Calculated properties

| formula | symmetry | system | functional | remark | result | measured |
|---|---|---|---|---|---|---|
| Cd4SiGeSe8 | Amm2, No. 38 | - | MACE-MPA-0+D3(BJ) (machine-learned potential) | - | θ_D from the mean sound velocity 166.5 K | - |
| InAl3Te4 | P63mc | Si substituting for Al (site 2 of 3), 1 in 18 | r²SCAN+rVV10 | doubtful: the moment doesn't fit the electron count, so bands are partly filled on this k-mesh | total magnetization of the cell 0.556 Bohr magnetons; largest local magnetic moment (spin contribution) 0.045 Bohr magnetons | - |
| AgCd2TlS4 | I-42m, No. 121 | - | r2SCAN meta-GGA | - | cell volume per atom 25.5 Å3/atom | - |
| Sb6S4Se2Te3 | Cm, No. 8 | - | DFT-LDA | doubtful: the gap is so narrow that the bands may be inverted | CBM effective mass 0.23 mₑ | - |
| MgZr3 | Pmmn, No. 59 | neutral Mg interstitial (Mg_{i}), 32-site supercell, μ_Mg at the Mg-rich limit | DFT-LDA | doubtful: it includes the strain energy of another functional's geometry | defect formation enthalpy ΔH_f 2.45 eV | - |
| HfTiMn4 | F-43m, No. 216 | neutral Hf-on-Ti antisite (Hf_{Ti}), supercell of 24 atoms | r2SCAN meta-GGA | doubtful | DOS within ~0.4 eV of E_F 0.808 states/eV per atom; spin polarization near E_F 46.42 %; total magnetization of the cell 17.9 Bohr magnetons; largest local magnetic moment (spin contribution) 1.741 Bohr magnetons | - |
| delafossite PdCoO2 | - | Re on the Co site (Re_{Co}), 1 in every 7 substituted | r2SCAN meta-GGA | doubtful | largest local magnetic moment (spin contribution) 1.564 Bohr magnetons | - |
| Zr4NiBi2 | I4/mcm | - | MACE-MPA-0 (machine-learned potential) | - | bulk modulus K 68 GPa | - |
| ZrPd6Zn | P4/mmm | neutral Pd-on-Zn antisite, 32-atom cell | r²SCAN-L | - | DOS within ~0.4 eV of E_F 0.660 states/eV per atom | - |
| ScMnSi | P4/nmm, No. 129 | (100) slab, t_film = 3.7 Å | HSE06 hybrid DFT | - | calculated band gap 0.00 eV | - |
| Hf4SiC2 | P21/m | neutral Hf vacancy (3-fold site), 28-atom cell, from the pure elements | MACE-MPA-0 (machine-learned potential) | - | defect formation enthalpy ΔH_f 4.26 eV | - |
| PbSe | P63/mmc | (10-10) surface, 10.9 Å film | DFT-LDA | - | E_vac − E_CBM 4.72 eV | PbSe (Fm-3m): electron affinity 4.2 eV |
| Tl4C2Se5S | P1 | - | LAK | doubtful: it includes the strain energy of another functional's geometry | E_form -0.08 eV atom⁻¹ | - |
| InGaAl4Sb4As2 | Cm, No. 8 | - | PET-OMAD-S (machine-learned potential) | - | bulk modulus K 53 GPa | - |
| La6SnBi | P4/mmm | neutral La vacancy (next to 4 Bi and 8 La), 32-atom cell, from the pure elements | HSE06 hybrid DFT | doubtful: it includes the strain energy of another functional's geometry | defect formation enthalpy ΔH_f 0.81 eV | - |
| ZnAl2Se4 | P-42m, No. 111 | neutral Al vacancy (V_{Al}), relative to the pure elements, supercell of 56 atoms | DFT-LDA | doubtful: it includes the strain energy of another functional's geometry | defect formation enthalpy ΔH_f 4.34 eV | - |
| scheelite-type YVO4 | I41/a, No. 88 | (101) slab, t_film = 9.1 Å | r²SCAN+rVV10 | - | ionization potential 6.38 eV | - |
| TiPtAu7 | Imm2, No. 44 | - | r²SCAN+SOC | - | DOS within ~0.4 eV of E_F 0.605 states/eV per atom | - |
| RhAgTe4 | P2/m, No. 10 | - | SevenNet-0 (machine-learned potential) | - | cell volume per atom 27.1 Å3/atom | - |
| ZrTi3C2 | P-3m1, No. 164 | neutral Zr vacancy (V_{Zr}), relative to the pure elements, supercell of 36 atoms | r2SCAN meta-GGA | - | defect formation enthalpy ΔH_f 4.84 eV | - |
| Sc4PdNi3 | R-3m, No. 166 | (10-10) slab, t_film = 5.2 Å | DFT-LDA | - | WF 2.89 eV | - |
| Hf10ZrTiSn4Ge2 | Imm2, No. 44 | - | DFT (PBEsol) | - | cell volume per atom 20.5 Å3/atom | - |
| CsSrF3 | P4/mbm, No. 127 | neutral Cs-on-Sr antisite (Cs_{Sr}), relative to the pure elements, supercell of 40 atoms | SevenNet-0 (machine-learned potential) | doubtful | defect formation enthalpy ΔH_f 5.93 eV | - |
| Sc2S2BrI | - | free-standing 2D crystal | DFT-LDA | doubtful | ionization potential 6.18 eV | - |